Simulation summary

Task: estimate the r2SCAN+SOC result for valence-band holes in SrAlB3O7 (#67).
Answer: Seebeck coefficient at 300 K (doping 1e+18 per cm³) 653 μV/K, Seebeck coefficient at 300 K (doping 1e+19 per cm³) 456 μV/K, Seebeck coefficient at 300 K (doping 1e+20 per cm³) 269 μV/K and Seebeck coefficient at 300 K (doping 1e+21 per cm³) 132 μV/K